Calculations on a neutral Se-site vacancy in monoclinic Li₃PS₂Se₂ [#5] (32-atom supercell, referenced to the pure elements) with SevenNet-l3i5 (machine-learned potential) yield an E_f of 1.12 eV.
Calculations on a neutral Se-site vacancy in orthorhombic Pb₃S₂Se [#71] (30-atom supercell, referenced to the pure elements) with PET-MAD-S 1.6 (machine-learned potential) yield an E_f of 2.78 eV.
With PET-OMat-S (machine-learned potential), we obtain for a neutral Ge interstitial in Ge3C [P3m1] (32-atom cell, Ge-rich) an E_f of 2.45 eV.
Calculations on a neutral Te-site vacancy (site 4 of 5) in monoclinic BiSb₃SeTe₅ [#8] (30-atom supercell, referenced to the pure elements) with LDA (remark: doubtful: it includes the strain energy of another functional's geometry) yield an E_f of 1.77 eV.
Calculations on a neutral N-site vacancy (next to 1 Ge, 1 Si and 2 Sn) in orthorhombic Sn₃GeSi₂N₈ [#44] (28-atom supercell, referenced to the pure elements) with PBEsol yield an E_f of 1.80 eV.
Calculations on a neutral Br-site vacancy in tetragonal Sr₂CuO₂Br₂ [#139] (35-atom supercell, referenced to the pure elements) with PBE+D4 (remark: doubtful: it includes the strain energy of another functional's geometry) yield an E_f of 2.71 eV.
With PBEsol, we obtain for a neutral S-site vacancy (next to 1 Cd and 3 Zn) in trigonal CdZn₂S₂Se [#156] (24-atom supercell, referenced to the pure elements) an E_f of 3.27 eV.
With r2SCAN, we obtain for a neutral Si-site vacancy (site 4 of 8) in orthorhombic GeSi₁₅ [#38] (32-atom supercell, Ge-rich conditions) an E_f of 3.78 eV.
Calculations on a neutral Ti-site vacancy in ε-dititanium nitride [#136] (24-atom supercell, N-rich conditions) with r2SCAN yield an E_f of 1.67 eV.
Calculations on a neutral In antisite on the Ga site in hexagonal InGaO₃ [#194] (30-atom supercell, referenced to the pure elements) with PBEsol yield an E_f of 1.20 eV.
With MACE-MPA-0 (machine-learned potential), we obtain for neutral Cu in an interstitial position in hexagonal In₂GaAlO₆ [#187] (30-atom supercell, referenced to the pure elements) an E_f of 3.28 eV.
Calculations on a neutral Li interstitial in In2NP [P3m1] (36-atom cell, from the pure elements) with PBEsol yield an E_f of -0.82 eV.
With PET-OMAD-S (machine-learned potential), we obtain for a neutral C-site vacancy (site 4 of 5) in rhombohedral MoSi₄C₅ [#160] (40-atom supercell, referenced to the pure elements) an E_f of 2.91 eV.
With LDA, we obtain for a neutral Mg vacancy (next to 8 Mg and 4 Sn) in Mg2Sn [P-62m] (36-atom cell, Sn-rich) an E_f of 0.29 eV.
Calculations on a neutral Si antisite on the Ge site in orthorhombic GeSi₅ [#36] (36-atom supercell, Ge-rich conditions) with MACE-MPA-0 (machine-learned potential) yield an E_f of -0.17 eV.
With PBEsol, we obtain for neutral H in an interstitial position in trigonal selenium [#154] (27-atom supercell, referenced to the pure elements) (remark: doubtful) an E_f of 0.70 eV.
With PBEsol, we obtain for a neutral Pd vacancy in Pd3Bi2S2 [R-3m] (28-atom cell, from the pure elements) an E_f of 0.21 eV.
Calculations on a neutral As antisite on the Al site (next to 4 As) in tetragonal Al₃PAs₂ [#119] (30-atom supercell, referenced to the pure elements) with r2SCAN yield an E_f of 2.79 eV.
With LDA, we obtain for a neutral Se-on-Te antisite in WTiSe2Te2 [P-6m2] (24-atom cell, from the pure elements) (remark: doubtful: it includes the strain energy of another functional's geometry) an E_f of -0.86 eV.
Calculations on a neutral Te-site vacancy (next to 1 S) in a sheet of Hf₂Te₃S₃ (32-atom supercell, referenced to the pure elements) with r2SCAN (remark: doubtful: it includes the strain energy of another functional's geometry) yield an E_f of -0.27 eV.
Calculations on a neutral Y antisite on the Sc site (site 1 of 3) in monoclinic YScN₂ [#8] (36-atom supercell, referenced to the pure elements) with PET-OMAD-S (machine-learned potential) yield an E_f of 0.45 eV.
Calculations on a neutral W vacancy in WS3 [P4/ncc] (32-atom cell, W-rich) with WC (remark: doubtful: it includes the strain energy of another functional's geometry) yield an E_f of 3.17 eV.
With LDA, we obtain for a neutral Si vacancy (site 3 of 4) in GeSi2C3 [Cm] (36-atom cell, from the pure elements) (remark: doubtful: it includes the strain energy of another functional's geometry) an E_f of 1.76 eV.
Calculations on a neutral Li antisite on the vanadium site in orthorhombic Li₂VAlO₄ [#59] (32-atom supercell, referenced to the pure elements) with WC (remark: doubtful: it includes the strain energy of another functional's geometry) yield an E_f of -1.78 eV.